DFT results

1. orthorhombic Pb3O4(100)/cubic AlAs(110) heterojunction: r²SCAN+rVV10 with HSE06 band edges ΔE_v (film relative to the substrate) -0.77 eV, ΔE_c (film relative to the substrate) -1.01 eV